Calculated properties

- Si(100)-(2×1), with one F on each dimer atom, one impact of a neutral 50 eV Ar atom, incident along the normal, aimed at a point 0.1 Å from the middle of the widest gap between the top atoms, on a line that passes 1.89 Å from Si 1.2 Å below the top and 0.15 Å from Si 2.5 Å below the top, slab at 0 K, depths below the host's highest atom, negative above it: r2SCAN molecular dynamics (remark: one trajectory, not a mean) distance from the projectile to its nearest atom (at 503.9 fs) 2.72 Å
- bare Mo(110), one impact of a neutral 50 eV Ar atom, incident at 75° from the normal, on a line that passes 1.79 Å from Mo at the top and 1.24 Å from Mo at the top, slab at 0 K, depths below the host's highest atom, negative above it: r2SCAN molecular dynamics (remark: one trajectory, not a mean) distance from the projectile to its nearest atom (at 25.9 fs) 3.38 Å, distance from the projectile to its nearest atom (at 30.1 fs) 3.34 Å, distance from the projectile to its nearest atom (at 61.4 fs) 2.01 Å, distance from the projectile to its nearest atom (at 94 fs) 2.33 Å, distance from the projectile to its nearest atom (at 128 fs) 3.37 Å, distance from the projectile to its nearest atom (at 161.9 fs) 4.61 Å
- amorphous SiO$_{2}$ bearing F, in a rearranged configuration, one impact of a neutral 50 eV Ar atom, incident along the normal, aimed at a point 0.1 Å from the highest Si atom, on a line that passes 0.89 Å from F 0.8 Å above the top and 0.10 Å from Si 0.4 Å below the top, slab at 0 K, depths below the host's highest atom, negative above it: r2SCAN molecular dynamics (remark: one trajectory, not a mean; a learned potential made the glass) distance from the projectile to its nearest atom (at 25.6 fs) 1.54 Å, distance from the projectile to its nearest atom (at 38.6 fs) 2.16 Å, distance from the projectile to its nearest atom (at 51.2 fs) 2.77 Å, distance from the projectile to its nearest atom (at 62.7 fs) 3.34 Å, distance from the projectile to its nearest atom (at 74.7 fs) 3.88 Å